First-principles data

PBEsol on r2SCAN geometries gives interstitially incorporated Y in H-containing amorphous SiBCN (8% H) (most stable site in each amorphous cell, cell-averaged) (remark: not checked against measurements; the glass is a bond-switching model; the guest binds to a flaw of the glass in some cells; a charge between them is left out, as it didn't stay on the guest) a charge-state transition level (3+/+) referenced to the VBM of 0.04 eV.
HISS predicts that vanadium incorporated on the Al sublattice in rhombohedral LaAlO3 (R-3c, No. 167) (spin magnetic moments of 1 and 2 μB in charge states +1 and 0, respectively) (remark: this method missed its lab check) has a charge-state transition level (+/0) referenced to the VBM of 2.90 eV and a charge-state transition level (+/0) under the CBM of 3.26 eV.
r2SCAN predicts that Rh incorporated on the Sn sublattice in rutile SnO2 (spin magnetic moments of 2 and 1 μB in charge states +1 and 0, respectively) (remark: this method missed its lab check) has a charge-state transition level (+/0) referenced to the VBM of 0.49 eV and a charge-state transition level (+/0) under the CBM of 1.28 eV.
r2SCAN+rVV10 with HSE06 band edges predicts that Sb on Ge's site in Ge4Se3S (P-1) (an ordered alloy, on the 2i site with 1 S + 2 Se neighbours at a mean 2.53 Å) (remark: this method missed its lab check) has a charge-state transition level (+/-) referenced to the VBM of 1.10 eV and a charge-state transition level (+/-) under the CBM of 0.35 eV.
DD-RSH-CAM gives an interstitial Fe atom in ordered AlSb0.75As0.25 (P-43m, No. 215) (ordered phase of the alloy) (remark: a lower state may be missing; spin-orbit coupling matters here, and is left out; a less sure level; may be too deep; less sure for a partly filled d or f shell; this method missed its lab check) a charge-state transition level (+/0) referenced to the VBM of 1.23 eV and a charge-state transition level (+/0) under the CBM of 0.25 eV.
DD-r2SCAN gives Li on Zn's site next to N on O's site in InGaZnO4 (P2/m) (with its cations ordered, on the O site with 2 Ga + 2 Zn neighbours at a mean 2.03 Å, net spin 2 μB at charge +2 and 1 μB at charge +1, in a metastable form at charge +2) (remark: one charge is never the lowest (negative U)) a charge-state transition level (2+/+) referenced to the VBM of 1.50 eV and a charge-state transition level (2+/+) under the CBM of 2.58 eV.
DD-r2SCAN gives S on Si's site next to Sn on Si's site in diamond cubic Si (Fd-3m) (in its lowest form at each charge) a charge-state transition level (+/0) referenced to the VBM of 0.88 eV, a pressure dependence of the (+1/0) level above E_V, d(E_T − E_V)/dP of -8 meV/GPa and a d(E_C − E_T)/dp, +1/0 level of -9 meV/GPa.
r2SCAN+rVV10 with HSE06 band edges predicts that Bi on Te's site in Mg3CdTe4 (P-43m) (an ordered alloy) (remark: spin-orbit coupling matters here, and is left out; a charge may not be stable; the host's gap may be too narrow; this method missed its lab check) has a charge-state transition level (3+/2+) referenced to the VBM of 0.05 eV, a charge-state transition level (3+/2+) under the CBM of 2.70 eV, a charge-state transition level (2+/+) referenced to the VBM of 0.20 eV and a charge-state transition level (2+/+) under the CBM of 2.55 eV.
r2SCAN+rVV10 gives F adatom on free-standing monolayer 2H-WTe2 (remark: such values missed their lab check) a charge-state transition level (+/-) referenced to the VBM of 0.30 eV, a charge-state transition level (+/-) under the CBM of 0.88 eV and a Fermi-level position of the +1/-1 charge-state transition, with the vacuum level as zero of -4.58 eV.
HSE06 gives a complex of a monovacancy and a monovacancy in diamond-cubic Ge (Fd-3m, No. 227) (spin magnetic moments of 2 and 1 μB in charge states -2 and -3, respectively) (remark: the spin is unsure; a lower electronic state was found; less sure for a partly filled level) a charge-state transition level (2-/3-) referenced to the VBM of 0.51 eV and a charge-state transition level (2-/3-) under the CBM of 0.28 eV.
r2SCAN predicts that Co on La's site in hexagonal La2O3 (P-3m1) (net spin 5 μB at charge +3 and 6 μB at charge +2) (remark: the same atoms are lower as another defect; may be a broken-symmetry spin state; the spin is unsure; one charge would lose its carrier to a band; the host itself traps this carrier about as well; this method missed its lab check) has a charge-state transition level (3+/2+) referenced to the VBM of -0.12 eV and a charge-state transition level (3+/2+) under the CBM of 4.35 eV.
G0W0@r2SCAN + r2SCAN relaxation energies predicts that Ir incorporated on the Hf sublattice in t-HfO2 (remark: spin-orbit coupling matters here, and is left out; less sure for a partly filled d or f shell; the host's gap may be too narrow; not converged with the cell's size; not checked against measurements) has a charge-state transition level (0/-) referenced to the VBM of 3.20 eV and a charge-state transition level (-/3-) referenced to the VBM of 3.75 eV.
DD-RSH-CAM gives an interstitial B atom in ordered In0.25Al0.75As (P-43m, No. 215) (ordered phase of the alloy) (remark: a lower state may be missing; this method missed its lab check) a charge-state transition level (+/-) referenced to the VBM of 1.50 eV and a charge-state transition level (+/-) under the CBM of 0.76 eV.
G0W0@r2SCAN + r2SCAN relaxation energies predicts that B on O's site in MgZnO2 (Pmc21) (an ordered alloy, on the 2a site with 2 Mg + 2 Zn neighbours at a mean 1.98 Å) (remark: the host's gap may be too narrow; not converged with the cell's size; not checked against measurements) has a charge-state transition level (2+/+) referenced to the VBM of 3.35 eV.
HSE06 predicts that a complex of N incorporated on the P sublattice and a Ga monovacancy in zinc-blende GaP (F-43m, No. 216) (most stable geometry for each charge state) (remark: not checked against measurements) has a charge-state transition level (2-/3-) referenced to the VBM of 1.08 eV, a pressure dependence of the (-2/-3) level above E_V, d(E_T − E_V)/dP of -8 meV/GPa and a d(E_C − E_T)/dp, -2/-3 level of -12 meV/GPa.
HSE06 predicts that Tc incorporated on the Al sublattice in sapphire (Al2O3) (most stable geometry for each charge state) (remark: not checked against measurements) has a charge-state transition level (0/-) referenced to the VBM of 5.47 eV, a pressure dependence of the (0/-1) level above E_V, d(E_T − E_V)/dP of 11 meV/GPa and a d(E_C − E_T)/dp, 0/-1 level of 40 meV/GPa.
DD-RSH-CAM gives interstitial W in Al7BN8 (Cm) (an ordered alloy) (remark: a lower state may be missing; spin-orbit coupling matters here, and is left out; less sure for a partly filled d or f shell; the carriers may be the host's own; a charge may not be stable; this method missed its lab check) a charge-state transition level (2-/3-) referenced to the VBM of 5.52 eV and a charge-state transition level (2-/3-) under the CBM of 0.37 eV.
HISS gives a complex of S incorporated on the O sublattice and an O monovacancy in β-Ga2O3 (O sites with 3 Ga ligands, mean bond length 1.91 Å, and 4 Ga ligands, mean bond length 2.01 Å, net spin moment 0 μB when the charge is +2 and 1 μB when it is +1, metastable geometry at charge +1) (remark: one charge is never the lowest (negative U); this method missed its lab check) a charge-state transition level (2+/+) referenced to the VBM of 4.89 eV and a charge-state transition level (2+/+) under the CBM of 0.50 eV.
DD-r2SCAN gives a complex of Be incorporated on the B sublattice and Mg incorporated on the B sublattice in BN (F-43m, No. 216) (most stable geometry for each charge state) (remark: not checked against measurements) a charge-state transition level (0/-) referenced to the VBM of 0.85 eV, a pressure dependence of the (0/-1) level above E_V, d(E_T − E_V)/dP of 1 meV/GPa and a d(E_C − E_T)/dp, 0/-1 level of 2 meV/GPa.
HSE06 predicts that a complex of B incorporated on the Si sublattice and C incorporated on the Si sublattice in beta-Si3N4 (total spin moment of 1 μB in the 0 charge state and 0 μB in the -1 charge state, with a metastable structure in the -1 charge state) (remark: the pair isn't bound at some charges) has a charge-state transition level (0/-) referenced to the VBM of 1.64 eV and a charge-state transition level (0/-) under the CBM of 4.13 eV.
r2SCAN+rVV10 on r2SCAN geometries predicts that Sr dissolved interstitially in a-Si:H with 10% H (most stable site in each amorphous cell, cell-averaged) (remark: not checked against measurements; a learned potential made the glass; a charge between them is left out, as it didn't stay on the guest) has a charge-state transition level (2+/0) referenced to the VBM of 0.53 eV.
DD-RSH-CAM predicts that Ni incorporated on the Ce sublattice in fluorite CeO2 (remark: less sure for a partly filled d or f shell; r2SCAN misplaces the host's 4f levels; an unsure finite-size correction; this method missed its lab check) has a charge-state transition level (6+/5+) referenced to the VBM of 0.65 eV and a charge-state transition level (6+/5+) under the CBM of 4.48 eV.
G0W0@r2SCAN + r2SCAN relaxation energies predicts that H incorporated on the S sublattice in ordered ZnSe0.25S0.75 (P-43m, No. 215) (ordered phase of the alloy) (remark: the host's gap may be too narrow; not converged with the cell's size; not checked against measurements) has a charge-state transition level (+/-) referenced to the VBM of 2.48 eV.
r2SCAN predicts that Tc on Zr's site in monoclinic ZrO2 (P21/c) (net spin 2 μB at charge -3 and 1 μB at charge -4, in a metastable form at charge -4) (remark: one charge is never the lowest (negative U); the spin is unsure; one charge would lose its carrier to a band; this method missed its lab check) has a charge-state transition level (3-/4-) referenced to the VBM of 4.47 eV and a charge-state transition level (3-/4-) under the CBM of -0.31 eV.
G0W0@r2SCAN + r2SCAN relaxation energies predicts that Ba incorporated on the Ga sublattice in luzonite Ga0.75Al0.25As (P-43m, No. 215) (ordered phase of the alloy) (remark: not converged with the cell's size; not checked against measurements) has a charge-state transition level (+/0) referenced to the VBM of 0.33 eV and a charge-state transition level (0/-) referenced to the VBM of 0.78 eV.
HSE06 on r2SCAN geometries gives an excess Mo atom in non-crystalline TeO2 (most stable site in each amorphous cell, cell-averaged) (remark: not checked against measurements; a learned potential made the glass) a charge-state transition level (6+/5+) referenced to the VBM of 1.36 eV and a charge-state transition level (5+/3+) referenced to the VBM of 1.86 eV.
DD-r2SCAN predicts that C incorporated on the O sublattice in MgO (Fm-3m, No. 225) (spin magnetic moments of 0 and 1 μB in charge states +4 and +3, respectively) (remark: it has rearranged away from the named sites; one charge is never the lowest (negative U); an unsure charge correction) has a charge-state transition level (4+/3+) referenced to the VBM of 3.14 eV and a charge-state transition level (4+/3+) under the CBM of 5.48 eV.
DD-r2SCAN predicts that a complex of N incorporated on the O sublattice and Ti incorporated on the In sublattice in cubic In2O3 (most stable geometry for each charge state) (remark: not checked against measurements) has a charge-state transition level (2+/0) referenced to the VBM of 2.15 eV, a pressure dependence of the (+2/0) level above E_V, d(E_T − E_V)/dP of -11 meV/GPa and a d(E_C − E_T)/dp, +2/0 level of 46 meV/GPa.
r2SCAN+rVV10 on r2SCAN geometries gives one Rh interstitial in phosphorus-doped silica glass with one P per eight Si (most stable site in each amorphous cell, cell-averaged) (remark: not checked against measurements; the glass is a bond-switching model; inside a band) a charge-state transition level (3+/2+) referenced to the VBM of -1.03 eV.
HSE06 predicts that La incorporated on the C sublattice in Si2CN4 (Aea2, No. 41) (remark: less sure for a partly filled d or f shell; the carriers may be the host's own; a charge may not be stable; the host's gap may be too narrow; not checked against measurements) has a charge-state transition level (-/2-) referenced to the VBM of 4.62 eV and a charge-state transition level (-/2-) under the CBM of 1.17 eV.
r2SCAN predicts that a complex of O incorporated on the C sublattice and a C monovacancy in 4H-SiC (first defect on the hexagonal (h) and second on the cubic (k) C site, net magnetic moment 1 μB when the charge is +3 and 0 μB when it is +2) (remark: one charge is never the lowest (negative U); the pair isn't bound at some charges; one charge would lose its carrier to a band; this method missed its lab check) has a charge-state transition level (3+/2+) referenced to the VBM of -0.06 eV and a charge-state transition level (3+/2+) under the CBM of 2.66 eV.
DD-RSH-CAM predicts that an interstitial Au atom in rutile GeO2 (remark: a lower state may be missing; spin-orbit coupling matters here, and is left out; less sure for a partly filled d or f shell; the host's gap may be too wide; this method missed its lab check) has a charge-state transition level (4+/3+) referenced to the VBM of 1.53 eV, a charge-state transition level (4+/3+) under the CBM of 3.67 eV, a charge-state transition level (3+/2+) referenced to the VBM of 2.01 eV, a charge-state transition level (3+/2+) under the CBM of 3.19 eV, a charge-state transition level (2+/+) referenced to the VBM of 3.28 eV and a charge-state transition level (2+/+) under the CBM of 1.91 eV.